Calculated properties

Rb4Zr6CCl18 in C2/m, no. 12 | HSE06 | calculated Eg 1.88 eV
Ca2Ga in P-62m | r2SCAN | plasma frequency ωp 2.58 eV | root-mean-square Fermi velocity 3.08 ×10⁵ m/s | ρ0λ product 29.8 ×10⁻¹⁶ Ω m² | lowest plasma frequency ωp 1.09 eV | largest principal plasma frequency 4.19 eV | electrical resistivity times electron mean free path (ρ·λ) for transport along the best axis 13.5 ×10⁻¹⁶ Ω m²
CuSn2 in I4/mcm, no. 140 | r2SCAN | L* (CIELAB colour) 92 | CIELAB a* 0.00 | CIELAB yellow-blue coordinate b* 1 | metric chroma C*ab 1
PrCo4B in P6/mmm, no. 191 | r2SCAN | absorption cross section per unit volume of a small sphere in water from 400 to 700 nm 14 μm²/μm³ | absorption cross section per unit volume of a small sphere in water from 700 to 1350 nm 4.4 μm²/μm³
C6H10Cl2CuN14 in P21/c, no. 14 | r²SCAN+rVV10 | distance between the nearest carbon and hydrogen atoms 1.08 Å | shortest N–N distance 1.14 Å | distance between the nearest carbon and nitrogen atoms 1.32 Å | distance between the nearest copper and nitrogen atoms 1.98 Å | distance between the nearest copper and chlorine atoms 2.30 Å
C6H4CaN2O5 in P21/c, no. 14 | r²SCAN+rVV10 | 1s orbital population per H atom (occupied states) 0.5 | DOS-weighted average of E − E_VBM over occupied H 1s states -6.16 eV
Sc6RuPt5 in Cmmm, no. 65 | r2SCAN | bare intraband plasma frequency ħω_p 6.01 eV | lowest principal unscreened plasma frequency 5.36 eV | ħω of the lowest plasmon 11.78 eV | localized surface plasmon resonance quality factor −ε1/ε2 at 633 nm 0.66 | solar absorptivity of the opaque material 36 % | daylight transmittance of a 10 nm film 48 %
Li2MgCrF6 in P1, no. 1 | r²SCAN+U | effective mass of holes at 14° to the ac-plane normal 12 m_0 | hole mass along an axis tilted 3° from [10−1] 28 m_0
YScCu2As4 in P4mm | r2SCAN | zz component of the Y electric-field-gradient tensor in its principal axis system 1.84 ×10²¹ V/m² | electric field gradient asymmetry η at the yttrium nucleus 0.00 | zz component of the Sc electric-field-gradient tensor in its principal axis system 0.28 ×10²¹ V/m² | electric field gradient asymmetry η at the scandium nucleus 0.00 | magnitude of the Sc quadrupole coupling constant 1.48 MHz | maximum scandium nuclear quadrupole resonance (NQR) frequency 0.316 MHz
RbLi2NbS4 in I-42m, no. 121 | r²SCAN+rVV10 | zz component of the S electric-field-gradient tensor in its principal axis system -1.41 ×10²¹ V/m² | electric field gradient asymmetry η at the sulfur nucleus 0.14 | magnitude of the S quadrupole coupling constant 2.36 MHz | maximum sulfur nuclear quadrupole resonance (NQR) frequency 1.18 MHz
MgFeO(PO4) in Cc, no. 9 | r²SCAN+U | net magnetic moment μ 0.00 μB/atom
Sc6Zn5Sn in Cmmm, no. 65 | r2SCAN | interband ε2 at 3 eV 13 | interband ε2 at 5 eV 7.9
Sc5Hf5Sn6 in Amm2, no. 38 | r2SCAN | distance between the nearest scandium and tin atoms 2.86 Å | distance between the nearest hafnium and tin atoms 2.87 Å | shortest Sc–Sc distance 2.90 Å
Tl2CuHgI6 in C2/m | r²SCAN+rVV10 | me* 1.80 m_0
V4Mo3Cr2 in C2/m | r2SCAN | calculated Eg 0.00 eV
YScCF2 in P3m1 | r2SCAN | bulk modulus B 126 GPa
Y2As in Pnma, no. 62 | r²SCAN+rVV10 | Y 4d partial density of states at the Fermi level per eV per Y atom 0.67 | As 4s partial density of states at the Fermi level per eV per As atom 0.006 | As 4p partial density of states at the Fermi level per eV per As atom 0.083
LiV2O5 in Pmn21, no. 31 | r²SCAN+U shifted to the HSE06 gap | calculated absorption edge offset above Eg 0.12 eV | direct absorption edge (α = 10 μm⁻¹) 2.70 eV | direct absorption coefficient at 589 nm 0.00 per μm | ideal PCE at 0.5 μm absorber thickness (direct transitions only) 6.3 %
Hf6CuSn2 in P-62m, no. 189 | r2SCAN | plasma frequency ωp 3.52 eV | root-mean-square Fermi velocity 3.77 ×10⁵ m/s | ρ0λ product 15.3 ×10⁻¹⁶ Ω m² | lowest plasma frequency ωp 1.91 eV | largest principal plasma frequency 5.46 eV | electrical resistivity times electron mean free path (ρ·λ) for transport along the best axis 6.58 ×10⁻¹⁶ Ω m²
chalcopyrite CuFeS2 | r2SCAN | average spin moment per Fe atom including induced moments 4.21 μB
Y3Mg3PdCuZn in P-6, no. 174 | r2SCAN | worst-axis resistivity scaling figure of merit ρ0 × λ 23.3 ×10⁻¹⁶ Ω m²
C20H17NO in P-1 | r²SCAN+rVV10 | mean atoms-in-molecules (AIM) charge on C 0.08 e | mean atoms-in-molecules (AIM) charge on H 0.05 e | mean atoms-in-molecules (AIM) charge on O -1.19 e | mean atoms-in-molecules (AIM) charge on N -1.29 e
Fe2Rh2Pt5 in Fmmm | r2SCAN | DOS at EF with SOC 0.71 per eV per atom | cohesive energy per atom with spin-orbit coupling (SOC) 5.26 eV per atom
CaAgIrF6 in P-31c, no. 163, iridium-193 Mössbauer spectra | r2SCAN | Ir Mössbauer shift δ (w.r.t. Ir metal) -3.11 mm/s